First-principles data

PBEsol run on tetragonal Cd3WN4 [I-42m, no. 121] finished: B0 = 130 GPa
SevenNet-0 (machine-learned potential) run on tetragonal Pd5Au2Cu [I4/mmm, no. 139] finished: B0 = 163 GPa
SevenNet-l3i5 (machine-learned potential) run on Cu5ZnSe [P4/mmm] finished: B0 = 99 GPa
HSEsol run on cubic Y3FeSb [Pm-3m, no. 221] finished: B0 = 59 GPa
rVV10 run on triclinic PdPtS4Cl4 [P-1, no. 2] finished: B0 = 37 GPa
PET-OMAD-S (machine-learned potential) run on trigonal In5AlP6 [P3m1, no. 156] finished: B0 = 66 GPa
PET-OMat-S (machine-learned potential) run on tetragonal Na5PS [P4/mmm, no. 123] finished: B0 = 27 GPa
vdW-DF-cx run on tetragonal ordered Rb2S0.5Se0.5 [P4/mmm, no. 123] finished: B0 = 19 GPa
PET-OMat-S (machine-learned potential) run on orthorhombic Ga2AlAsSb2 [Imm2, no. 44] finished: B0 = 50 GPa
HSE06 run on trigonal TiCr2SiC4 [P3m1, no. 156] finished: B0 = 217 GPa
PBEsol run on CuAl2Se3Cl [Cm] finished: B0 = 34 GPa
PBEsol run on orthorhombic ordered Sc0.5In0.5N [Pmma, no. 51] finished: B0 = 157 GPa
HSE06+D3(BJ) run on monoclinic calcium chloride iodide [C2/m, no. 12] finished: B0 = 18 GPa
SevenNet-l3i5 (machine-learned potential) run on CsK3Au2BiSb [Pm] (remark: doubtful: it relaxed to a cell whose proportions differ from the given one's by over 8%) finished: B0 = 13 GPa
MACE-MPA-0 (machine-learned potential) run on tetragonal Sc3Pd2Au [P4/mmm, no. 123] finished: B0 = 92 GPa
PET-OMAD-S (machine-learned potential) run on V3Ru [Pm-3n] finished: B0 = 224 GPa
PET-OMAD-S (machine-learned potential) run on orthorhombic Ca3Y2LuRh6 [Cmmm, no. 65] finished: B0 = 86 GPa
SevenNet-l3i5 (machine-learned potential) run on CoNi3Pd2 [P2/m] finished: B0 = 204 GPa
PET-OMat-S (machine-learned potential) run on tetragonal Ti2Co3Al [P4/mmm, no. 123] finished: B0 = 160 GPa
PBEsol run on rhombohedral ordered Na0.5Cs0.5SrCl3 [R3, no. 146] finished: B0 = 21 GPa
PBEsol run on orthorhombic YPdZn [Cmcm, no. 63] finished: B0 = 102 GPa
HSE06 run on Si4GeSn3 [P2] finished: B0 = 69 GPa
vdW-DF2 run on cubic lithium rubidium sulfate [F-43m, no. 216] finished: B0 = 43 GPa
PBEsol run on orthorhombic MgZr3Pt2AgAl2 [Amm2, no. 38] finished: B0 = 139 GPa